With PET-OMAD-S (machine-learned potential), we obtain for monoclinic Ba$_2$AgAuO$_4$ in No. 12 ([100]–[001] shear strain: +3.38%) an energy relative to the unstrained cell of 2.201 meV/atom and a shear stress of 1.203 GPa.
Calculations on scheelite-type barium molybdate (uniaxially strained by +2.4% along [100], zero transverse strain) with PBEsol yield an energy relative to the unstrained cell of 2.745 meV/atom and a uniaxial stress, positive in tension of 2.197 GPa.
Calculations on triclinic K$_3$ZnF$_6$ in No. 2 (+3% (001) biaxial strain, out-of-plane dimension fixed) with PBEsol yield an energy relative to the unstrained cell of 6.353 meV/atom and a mean in-plane stress, positive in tension of 1.876 GPa.
With PET-OMAD-S (machine-learned potential), we obtain for trigonal InGaN$_2$ in No. 156 (-1% uniaxial strain parallel to [0001]) an energy relative to the unstrained cell of 1.085 meV/atom and a uniaxial stress, positive in tension of -2.544 GPa.
With r2SCAN, we obtain for orthorhombic Cd$_3$ZnTe$_3$S in No. 25 (+1% uniaxial strain parallel to [001]) an energy relative to the unstrained cell of 0.264 meV/atom and a uniaxial stress, positive in tension of 0.279 GPa.
Calculations on monoclinic Ga$_4$SiO$_8$ in No. 12 (+4.5% (001) biaxial strain, out-of-plane dimension fixed) with PET-OMAD-S (machine-learned potential) yield an energy relative to the unstrained cell of 49.57 meV/atom and a mean in-plane stress, positive in tension of 15.38 GPa.
With LDA, we obtain for rocksalt calcium oxide (uniaxially strained by +1.6% along [110], zero transverse strain) an energy relative to the unstrained cell of 2.439 meV/atom and a uniaxial stress, positive in tension of 3.694 GPa.
With PBEsol, we obtain for rhombohedral ScAlN$_2$ in No. 166 ([1-100]–[11-20] shear strain: +6.75%) an energy relative to the unstrained cell of 24.48 meV/atom and a shear stress of 11.92 GPa.
Calculations on tetragonal Sr$_2$ZnTe$_2$F$_2$ in No. 115 (under biaxial strain of +2.4% in the (100) plane) with LDA yield an energy relative to the unstrained cell of 8.548 meV/atom and a mean in-plane stress, positive in tension of 2.443 GPa.
With PET-OMat-S (machine-learned potential), we obtain for rhombohedral PdNi$_2$Ge$_4$ in No. 166 (under biaxial strain of +4.5% in the (0001) plane) an energy relative to the unstrained cell of 38.23 meV/atom and a mean in-plane stress, positive in tension of 7.799 GPa.
With PBEsol, we obtain for rhombohedral InAlN$_2$ in No. 160 (under biaxial strain of +1.6% in the (10-10) plane) an energy relative to the unstrained cell of 6.182 meV/atom and a mean in-plane stress, positive in tension of 4.814 GPa.
Calculations on tetragonal Ga$_3$P$_2$Sb in No. 119 (under biaxial strain of +2.4% in the (001) plane) with PET-OMat-S (machine-learned potential) yield an energy relative to the unstrained cell of 8.018 meV/atom and a mean in-plane stress, positive in tension of 2.263 GPa.